diffusion of the Si self-interstitial along the coincidence interface of Si-terminated CoSi2(111) with bcc Ta(110), heterointerface cell of 5:8 surface cells at 24.7°, Ta lattice strained to fit by 0.5% and -1.5% | RPBE (remark: the same calculation in r2SCAN missed its lab check; an idealized interface; metastable, as the host can rebuild around the defect; the defect's lowest form includes an antisite, and might come apart) | ΔEm ([-101]): 0.38 eV | ΔEm ([1-21]): 0.38 eV | lowest activation energy for migration along the boundary minus that in the bulk: -2.23 eV | migration barrier in the easiest direction minus the bulk's, plus the segregation energy: -2.64 eV
Cu (Fm-3m), Hf migration by the vacancy mechanism, on Cu's site, paired with a vacancy of Cu | DFT (r2SCAN) (remark: not checked against measurements) | 3D migration barrier: 0.70 eV | energy of the highest solute–vacancy exchange transition state above the lowest-energy solute–vacancy pair: 0.41 eV | solute–vacancy binding energy (positive = attractive): 0.22 eV
diamond-cubic Ge (Fd-3m), Sb migration by the interstitial mechanism, path: the lowest for long-range travel, charge +1 | hybrid DFT (HSE06) | diffusion energy barrier: 0.89 eV
Si1 Ta2 (I4/mcm, no. 140), Ta_Si-V_Si pair | DFT (PBEsol) (remark: the same calculation in r2SCAN missed its lab check on diffusion in compounds; a lower path may exist) | migration barrier in the basal plane: 6.28 eV | basal-plane diffusion activation energy Q, E_f + Em, stoichiometric composition at 300 °C: 11.19 eV
θ-Al2O3 (C2/m, no. 12), Li diffusing interstitially, path: the lowest for long-range travel along one line, charge +1 | DFT (PBEsol) (remark: not checked against measurements) | diffusion energy barrier: 0.36 eV | migration volume ΔVm = ∂Em/∂P: 0.8 Å3 | slope of migration energy vs. tensile biaxial strain in the (001) plane: -29 meV/% | strain derivative of the migration barrier for uniaxial stress along [100] (tensile strain positive): -19 meV/%
diffusion of the Ir vacancy along the metastable form of the coincidence interface of IrAl(110) with O-terminated α-quartz SiO2(0001), commensurate 10:6 interface supercell, rotated 0°, SiO2 strained 1.4%/-0.6% | DFT (r2SCAN) (remark: this method missed its lab check; an idealized interface; the clean interface may be only metastable) | ΔEm ([001]): 3.44 eV | ΔEm ([1-10]): 2.65 eV | lowest activation energy for migration along the boundary minus that in the bulk: -2.12 eV | migration barrier in the easiest direction minus the bulk's, plus the segregation energy: -3.11 eV
CoSi2 (Fm-3m), Mn migration by the interstitial mechanism | optB86b-vdW on r2SCAN geometries (remark: not checked against measurements) | 3D migration barrier: 2.86 eV | E_sol of Mn at the highest saddle point (μ_Mn = E_bulk): 2.29 eV
Ti2AlN (P63/mmc), Ru migration by the vacancy mechanism, on Al's site, paired with a vacancy of Al | optB86b-vdW on r2SCAN geometries (remark: not checked against measurements; activation energies built on it missed their lab check) | barrier to migration parallel to the (001) plane: 0.79 eV | energy of the highest solute–vacancy exchange transition state above the lowest-energy solute–vacancy pair: 0.76 eV
Ru (P63/mmc, no. 194), Co diffusion via vacancies, substituting for Ru, as a complex with a vacant Ru site | RPBE on r2SCAN geometries (remark: not checked against measurements) | 3D migration barrier: 1.91 eV | energy of the highest solute–vacancy exchange transition state above the lowest-energy solute–vacancy pair: 1.58 eV | solute–vacancy binding energy (positive = attractive): 0.10 eV
HfN (Fm-3m), Si migration by the vacancy mechanism, on N's site, paired with a vacancy of N | RPBE on r2SCAN geometries (remark: not checked against measurements; activation energies built on it missed their lab check) | 3D migration barrier: 3.39 eV | energy of the highest solute–vacancy exchange transition state above the lowest-energy solute–vacancy pair: 3.39 eV
C1 Ta1 (Fm-3m, no. 225), Au diffusing interstitially | RPBE on r2SCAN geometries (remark: not checked against measurements) | 3D migration barrier: 3.40 eV | E_sol of Au at the highest saddle point (μ_Au = E_bulk): 13.37 eV | true interstitial energy above the ground-state configuration on a host lattice site: 1.60 eV | Em for the direct interstitial mechanism, solute never residing on a host site: 1.79 eV
Si2 W1 (I4/mmm, no. 139), Mg diffusing interstitially | DFT (r2SCAN) (remark: not checked against measurements) | barrier to migration parallel to the (001) plane: 2.51 eV | Em (3D), upper bound: 3.95 eV
Nb2N (P-31m), Cu migration by the vacancy mechanism, on Nb's site, paired with a vacancy of Nb | PBEsol on r2SCAN geometries (remark: not checked against measurements; activation energies built on it missed their lab check) | barrier to migration parallel to the (001) plane: 2.90 eV | Em (3D), upper bound: 3.09 eV | energy of the highest solute–vacancy exchange transition state above the lowest-energy solute–vacancy pair: 2.90 eV
Al3 Cu2 (P-3m1, no. 164), Al_Cu-V_Cu pair | RPBE (remark: the same calculation in r2SCAN missed its lab check on diffusion in compounds; a lower path may exist) | migration barrier in the basal plane: 0.63 eV | basal-plane diffusion activation energy Q, E_f + Em, stoichiometric composition at 300 °C: 1.79 eV | Em along c: 1.34 eV | c-axis diffusion activation energy Q, E_f + Em, stoichiometric composition at 300 °C: 2.50 eV
Al self-interstitial diffusion along a grain boundary in CsCl-type IrAl (Σ3 symmetric tilt, plane (112), axis [1-10]) | RPBE (remark: not checked against measurements; a path might leave an antisite behind; may depend on the cell's width) | ΔEm ([11-1]): 1.12 eV | lowest activation energy for migration along the boundary minus that in the bulk: 0.41 eV | migration barrier in the easiest direction minus the bulk's, plus the segregation energy: -2.50 eV
Si adatom on the terminating Si layer of C49-structured ZrSi2(021), ideal bulk-truncated surface | DFT (r2SCAN) (remark: this method missed its lab check on pure metals' adatoms; a lower path may exist; another, rearranged cut of this plane is lower; this ideal face wouldn't be stable in equilibrium) | migration barrier across [100]: 1.48 eV
β-Ga2O3 (C2/m, no. 12), Mg diffusing interstitially, path: the lowest for long-range travel along one line, charge +2 | DFT (r2SCAN) (remark: not checked against measurements) | diffusion energy barrier: 0.59 eV
diffusion of the Si self-interstitial in bulk C11b MoSi2 | RPBE (remark: not checked against measurements) | energy barrier for migration: 0.38 eV
Si1 Y1 (Cmcm, no. 63), V_{Si} | DFT (PBEsol) (remark: the same calculation in r2SCAN missed its lab check on diffusion in compounds; a lower path may exist) | migration barrier along the a axis: 4.22 eV | Ea for diffusion ∥ a, including the formation energy, stoichiometric material at 300 °C: 6.51 eV | migration barrier along b: 4.37 eV | activation energy for diffusion along b (formation + migration), stoichiometric crystal at 300 °C: 6.66 eV
N1 V2 (P-31m, no. 162), Al diffusing interstitially | HSE06 on r2SCAN geometries (remark: not checked against measurements; a hybrid on so coarse a k-mesh is unreliable in a metal) | barrier to migration parallel to the (001) plane: 1.94 eV
diffusion of the pair of substitutional As and a vacancy on Si sites along the Σ7 (321)[-111] symmetric tilt grain boundary in diamond-cubic Si, charge 0 | DD-PBE0 (remark: not checked against measurements) | ΔEm ([-111]): 2.58 eV | ΔEm ([1-45]): 2.58 eV | lowest activation energy for migration along the boundary minus that in the bulk: 1.47 eV | migration barrier in the easiest direction minus the bulk's, plus the segregation energy: -0.84 eV
zinc-blende SiGe (F-43m), B migration by the interstitial mechanism, an ordered alloy, path: the lowest for long-range travel, charge +1 | DFT (r2SCAN) (remark: not checked against measurements) | diffusion energy barrier: 0.68 eV
cubic Y2O3 (Ia-3), Si migration by the interstitial mechanism, path: the lowest for long-range travel, charge +4 | hybrid DFT (HSE06) (remark: not checked against measurements) | diffusion energy barrier: 3.17 eV | migration volume ΔVm = ∂Em/∂P: -4.3 Å3 | dE_m/dε for in-plane biaxial strain, (001) plane (ε > 0 in tension, min. over orientations): -35 meV/% | strain derivative of the migration barrier for biaxial strain in the (001) plane (tensile positive), maximum over orientations: 86 meV/% | minimum strain derivative of the migration barrier over orientations, uniaxial stress along [110] (tensile strain positive): -54 meV/% | highest change in migration barrier per unit tensile strain over all orientations, uniaxial stress along [110]: 90 meV/%
bixbyite In2O3 (Ia-3), Zn migration by the interstitial mechanism, path: the lowest for long-range travel, charge +2 | DFT (r2SCAN) (remark: not checked against measurements) | diffusion energy barrier: 0.43 eV | migration volume ΔVm = ∂Em/∂P: 5.7 Å3 | dE_m/dε for in-plane biaxial strain, (001) plane (ε > 0 in tension, min. over orientations): -99 meV/% | strain derivative of the migration barrier for biaxial strain in the (001) plane (tensile positive), maximum over orientations: -22 meV/% | minimum strain derivative of the migration barrier over orientations, uniaxial stress along [110] (tensile strain positive): -77 meV/% | highest change in migration barrier per unit tensile strain over all orientations, uniaxial stress along [110]: 46 meV/%